{"compound": "hydrogen interstitial close to the amorphous HfO2/amorphous InGa3Zn2O8 interface", "system": "6.0 Å into the amorphous HfO2 from interface 2, bonded to 1 O at charge +1, bonded to 2 Hf at charge -1", "method": "DFT-r2SCAN", "remark": "one site in one model; shallow levels aren't counted", "most stable charge state over the full EF range of the a-InGa3Zn2O8 bandgap [e]": 1}
{"compound": "hydrogen interstitial close to the amorphous Al2O3/amorphous InGa3Zn2O8 interface", "system": "1.3 Å into the amorphous InGa3Zn2O8 from interface 2, bonded to 1 O at charge +1, bonded to 1 Ga + 1 In at charge -1", "method": "DFT-HSE06", "remark": "one site in one model; shallow levels aren't counted", "most stable charge state over the full EF range of the a-InGa3Zn2O8 bandgap [e]": 1}